expulsion of C2F4 from H2(HO)Si–CF2CF3
functional: OrbMol (a learned potential, on PBE0 structures)
activation energy barrier: 2.072 eV
ΔE_rxn: 0.060 eV

process in which HF and CH3OH jointly react with F2(H3C)Si-OSiF3
functional: OrbMol (a learned potential, on PBE0 structures)
activation energy barrier: 0.340 eV
ΔE_rxn: -0.199 eV

CF2 inserting at F2Si in an F-capped Si2O2 ring
functional: CCSD(T) at the basis limit
activation energy barrier: 0.139 eV
ΔE_rxn: -1.744 eV